First-principles data

| Formula | Symmetry | Case | Functional | Volume [Å^3/atom] |
|---|---|---|---|---|
| Cd4S2SeTe | P3m1, trigonal | P3m1 order with 20% unlike pairs | Stillinger-Weber (force field) | 27.6 |
| NbTaLi2O6 | R-3, rhombohedral | -3% uniaxial strain along [11-20] | PET-MAD-S 1.6 (machine-learned potential) | 10.4 |
| Al3Ga2P3As2 | R3m, rhombohedral | - | DFT-PBE | 21.9 |
| Cu3IBr2 | P-3m1 | - | GFN1-xTB (tight binding) | 21.5 |
| ZnCd2MgO4 | Pm, monoclinic | -1.6% biaxial strain in the (100) plane | DFT-PBEsol | 13.7 |
| SnMg2SiO6 | R3, rhombohedral | +1.2% uniaxial strain along [0001] | DFT-PBE | 10.4 |
| B3N2P | Cm, monoclinic | -1.2% uniaxial strain along [010] | DFT-PBEsol | 7.5 |
| GeSiO4 | P6_3, hexagonal | -1% biaxial strain in the (0001) plane | CHGNet 0.3.0+D3(BJ) (machine-learned potential) | 16.1 |